Simulation summary

crystal; symmetry; system; functional; remark; result
NiAs-type palladium monotelluride; -; P-on-Pd substitution, 1 out of 16; SevenNet-0 (machine-learned potential); -; ΔE_sub 1.25 eV
WRh₃; P6₃/mmc; Ca-on-W substitution, 1 out of 6; HSE06; -; density of states within about 0.4 eV of the Fermi energy 0.529 states/eV per atom
antifluorite magnesium silicide; -; Re-on-Mg substitution, 1 out of 32; HSE06; -; calculated electronic gap between occupied and empty levels 0.000 eV
Sr₂Ag₃Zn; Fmmm; Ba-on-Sr substitution (next to 8 Ag and 4 Zn), 1 out of 12; HSE06; -; density of states within about 0.4 eV of the Fermi energy 0.450 states/eV per atom
hcp ruthenium; P6₃/mmc; substitutional Zn, 1 out of 36; r²SCAN+SOC; doubtful: it includes the strain energy of another functional's geometry; ΔE_sub 0.47 eV
Ni6BSn2; Fm-3m; -; vdW-DF3-opt1; -; density of states within about 0.2 eV of the Fermi energy 0.649 states/eV per atom
Sn₄GeSi₉; Cm; neutral missing Sn atom (site 2 of 4), supercell of 42 atoms; WC; -; density of states within about 0.4 eV of the Fermi energy 0.178 states/eV per atom
CoNiCuAl; F4̄3m; (110) slab, 7.9 Å thin film; SCAN+rVV10; -; magnetic moment 0.37 μB per atom